[r²SCAN with HSE06's shift] a-(TiO₂)₀.₆₈₆(Nb₂O₅)₀.₁₆₃(SiO₂)₀.₁₅₁ (remark: a learned potential made the glass): computed E_g (Tauc) = 4.120 eV, n(633 nm) = 2.204